- rhombohedral Sb2Te3 in R-3m, Mn atom occupying a Sb lattice site: hybrid DFT (HSE06) (remark: a further charge may be stable; this method missed its lab check) highest stable charge 0.00 e, lowest stable charge -1 e
- Pb2ZrTiO6 in R3m, Cr atom occupying a Pb lattice site, site 3a, first coordination shell 9 × O, average site–O distance 2.77 Å: hybrid DFT (HSE06) (remark: a lower state may be missing; this method missed its lab check) highest stable charge 3 e
- cristobalite-like GeSe2 in I-42d, interstitial Mo: r²SCAN+rVV10 with HSE06 band edges (remark: a lower state may be missing; a further charge may be stable) highest stable charge 3 e, lowest stable charge -3 e
- Al8SbAs7 in F-43m, K on Al's site, an ordered alloy, on the 16e site with 4 As neighbours at a mean 2.48 Å: hybrid DFT (HSE06) highest stable charge 0.00 e, lowest stable charge -2 e
- ordered Ga0.75Al0.25P in P-43m, Li atom occupying a Ga lattice site, ordered alloy: hybrid DFT (HSE06) (remark: a charge may not be stable; a further charge may be stable) highest stable charge 0.00 e
- ordered Mg0.25Zn0.75Se in P-43m, Ag atom occupying a Mg lattice site, ordered alloy: hybrid DFT (HSE06) highest stable charge 1 e, lowest stable charge -1 e
- α-SnO in P4/nmm, C in an interstitial position: hybrid DFT (HSE06) (remark: a lower state may be missing; this method missed its lab check) highest stable charge 2 e, lowest stable charge -2 e
- Mg3CdTe4 in P-43m, Si on Cd's site, an ordered alloy: hybrid DFT (HSE06) highest stable charge 2 e
- ordered In0.25Al0.75As in P-43m, Zr atom occupying an Al lattice site, ordered alloy: r²SCAN with HSE06 band edges (remark: a further charge may be stable; this method missed its lab check) highest stable charge 1 e, lowest stable charge 0.00 e
- ordered Mg0.5Zn0.5Se in P-4m2, K atom occupying a Zn lattice site, ordered alloy: DD-RSH-CAM (remark: a lower state may be missing; a further charge may be stable; this method missed its lab check) highest stable charge 2 e, lowest stable charge -1 e
- Aurivillius-phase SrBi2Ta2O9 in Cmc21, Ag in an interstitial position: DD-RSH-CAM (remark: a further charge may be stable; a lower state may be missing; this method missed its lab check) highest stable charge 3 e, lowest stable charge 0.00 e
- cubic Y2O3 in Ia-3, In on Y's site, on the 8a site with 6 O neighbours at a mean 2.28 Å: hybrid DFT (HSE06) (remark: a charge may not be stable; a further charge may be stable) highest stable charge 0.00 e
- ordered Hf0.5Zr0.5O2 in P21, Li atom occupying a Hf lattice site, ordered alloy: DD-RSH-CAM (remark: a further charge may be stable) highest stable charge 1 e, lowest stable charge -3 e
- ordered Ga0.5Al0.5Sb in P-4m2, Ca atom occupying a Ga lattice site, ordered alloy: r²SCAN+rVV10 with HSE06 band edges (remark: this method missed its lab check) highest stable charge 0.00 e, lowest stable charge -1 e
- YAG (Y3Al5O12) in Ia-3d, B atom occupying an Y lattice site: DD-RSH-CAM (remark: a further charge may be stable) highest stable charge 1 e
- rhombohedral Bi2Te3 in R-3m, O in an interstitial position: r²SCAN+rVV10 with HSE06 band edges (remark: a lower state may be missing; a further charge may be stable; this method missed its lab check) highest stable charge 0.00 e, lowest stable charge -2 e